{"formula": "BaAg2VSe2S2", "sg": "C2", "xc": "AM05", "remark": "doubtful: it includes the strain energy of another functional's geometry", "formation energy referenced to the I222 phases of BaAg2VS4 and BaAg2VSe4 [meV atom⁻¹]": 4.811}